Simulation summary

With SevenNet-0+D3(BJ) (machine-learned potential), we obtain for ZnSeSC2O6F6 in R3, no. 146 a shear modulus (VRH average) of 9.91 GPa, a Hill-averaged Young's modulus of 24.65 GPa, a highest Γ-point phonon frequency of the simulation cell of 1113 cm⁻¹, a mixing enthalpy with respect to R-3 ZnS2C2O6F6 and R-3 ZnSe2C2O6F6 of 1.534 meV atom⁻¹ and a Poisson's ratio (Voigt–Reuss–Hill average) of 0.244. Calculations on ordered Ba1.5Ca0.5Mg in P4/mmm, no. 123 with r²SCAN yield a density of states within about 0.4 eV of the Fermi energy of 1.083 states/eV per atom.